[r2SCAN ΔSCF on r2SCAN+rVV10 geometries] TiN(111) covered by 2/3 ML O + 1/3 ML OH, both on the N sites that continue the bulk lattice, N atom (in C8H27HfN4; bonded to H, 2 C and Hf; donating an H bond to O; one of 3 alike) of reacted Hf(NMe2)4 (turned into C8H27HfN4 (with H3 from the slab, on O)), surface coverage 0.62 nm⁻² (remark: not checked against measurements; an idealized termination; other products may be lower): initial-state N 1s CLS (ref.: N bonded to 2 C and Hf in gas-phase TDMAHf, work function Φ of the adsorbate-free surface added) = 2.77 eV
[r2SCAN ΔSCF on r2SCAN+rVV10 geometries] clean Cu(111) surface, N atom (bonded to 2 C and Zr; N-C 1.45 to 1.46 Å, N-Zr 2.08 Å) of intact adsorbed Zr(NEtMe)4, surface coverage 0.67 nm⁻² (remark: not checked against measurements): initial-state part of the N 1s shift (relative to N bonded to 2 C and Zr in gaseous Zr(NEtMe)4, after adding the adsorbate-free surface's work function) = 1.52 eV